YLuAl2O6 in P-3m1, -3.6% biaxial strain in the (0001) plane
functional: r2SCAN
theoretical smallest direct gap: 5.082 eV

GeSi3O8 in C2
functional: r2SCAN
theoretical smallest direct gap: 5.270 eV